Simulation summary

formula, space group, functional, shear modulus [GPa], modulus of elasticity [GPa]
NaAgAu2Ti2O6, "Cmcm, No. 63", r²SCAN, 45, 121
Sr3SbBO3, P63/mmc, r²SCAN, 39, 95
LiCuCdSiSe4, "I-4, No. 82", r2SCAN+rVV10, 19, 52
Ga2GeS2, "P-3m1, No. 164", r2SCAN+D4, 24, 59
Ba16SrV7I48, "P-1, No. 2", r2SCAN+U+rVV10, 9, 24
Ti5Pd2C4, "R-3m, No. 166", r²SCAN, 112, 285
ScGeV2N2, "P63/mmc, No. 194", r²SCAN, 110, 272
Ca3GeSe3S, R3m, r2SCAN+rVV10, 39, 97
BaTa2Se4, "Pbcm, No. 57", r2SCAN+rVV10, 36, 93
Nb4Al4Si2C9, "P-3m1, No. 164", GGA-PBEsol, 153, 377
Fe8Ga, "P-3m1, No. 164", r²SCAN, 68, 181
Na2PdC2, P-3m1, r2SCAN+rVV10, 22, 57
TlLa8Ga3N12, "P-1, No. 2", r2SCAN+rVV10, 62, 159
Nd7Ni6In2Sn, "Amm2, No. 38", r²SCAN, 25, 66
Ba5In4Sn4Br2, "R-3m, No. 166", r2SCAN+rVV10, 20, 50
K2Na2GaVN4, P21/c, r²SCAN, 29, 74
Mg3Nb2O8, "C2/m, No. 12", r²SCAN, 57, 147
Ni5Ge3, "I4/mmm, No. 139", r²SCAN, 31, 88
Ta3S2, I4/mmm, r2SCAN+rVV10, 64, 151
Sc2ZrTe4, "Cmmm, No. 65", r2SCAN+rVV10, 35, 87
Cu2AlO2, "P-3m1, No. 164", r²SCAN, 63, 168
CoRuSiP, "Pmn21, No. 31", r²SCAN, 126, 319
NaCa3SiS3, Pban, r²SCAN, 32, 78
Ag3Ga3W2O12, Ia-3d, r²SCAN, 46, 121